Simulation summary

Task: estimate the HSE06 result for the (As<sub>Si</sub>–Pt<sub>Si</sub>) defect complex in diamond cubic Si [No. 227] (charge 0, spin 1/2, about Cs symmetry, nucleus: Si with 1 Pt at 2.31 Å and 3 Si at 2.33 to 2.39 Å, 2.31 Å from the atom with the most spin) (remark: rough, as it's sensitive to the k-mesh; the isotropic part lacks core polarization).
Answer: isotropic ²⁹Si hyperfine coupling a 15.5 MHz and axial ²⁹Si hyperfine coupling b (A∥ = a + 2b) 0.28 MHz